Crystal & Method & Remark & Electronic dielectric constant & Static dielectric constant \\
\hline
amorphous Ge$_{35}$Sb$_{26}$Se$_{39}$ (at.%) & r²SCAN+rVV10 & a learned potential made the glass & 15.8 & 28.5 \\